Q: What does transition-state theory on RPBE//r2SCAN+rVV10 give for the reaction SiH3Cl(g) → SiH2Cl* + H* (dissociative adsorption) at two neighbouring rebonded atoms at a step's foot (bare Si and bare Si) on Si(001)-(2×1):H surface with SB steps of the rebonded type, bare only at the reaction site (cell cross-section 4.73 nm² parallel to the surface) (remark: r2SCAN+rVV10 missed its lab check on barriers; a barrierless path may exist)?
A: The log10 of the reaction rate per free site in s⁻¹ from the gas at 1 Torr and 400 °C is 1.9, the log10 of the reaction rate per free site in s⁻¹ from the gas at 1 Torr and 600 °C is 2.2, the log10 of the reaction rate per free site in s⁻¹ from the gas at 1 Torr and 800 °C is 2.4 and the log10 of the reaction rate per free site in s⁻¹ from the gas at 1 Torr and 1000 °C is 2.5.

Q: What does transition-state theory on r2SCAN+rVV10 give for the etch step (*O)3Si(CH3) + H2O(g) → (*O)2Si(CH3)(OH) + *OH (H2O breaking the Si-O back bond) on amorphous SiO2 with 4.1 Si-CH3 per nm² (at the Si that starts bonded to O at 1.62, O at 1.64, O at 1.67 and C at 1.85 Å, whose 1.62 Å bond breaks, 1.45 nm² cell) (remark: this method missed its lab check on barriers; may include the release of crowding strain; one patch of a glass that a learned potential made; one site of one small amorphous model)?
A: The log10 of the reaction rate per free site in s⁻¹ from the gas phase at 1 Torr and 25 °C is -16.2, the log10 of the reaction rate per free site in s⁻¹ from the gas phase at 1 Torr and 250 °C is -8.4, the log10 of the reaction rate per free site in s⁻¹ from the gas phase at 1 Torr and 600 °C is -4.1, the log10(k/s⁻¹) for barrier crossing from the adsorbed state at 25 °C is -12.5, the log10(k/s⁻¹) for barrier crossing from the adsorbed state at 250 °C is -2.5 and the log10(k/s⁻¹) for barrier crossing from the adsorbed state at 600 °C is 2.8.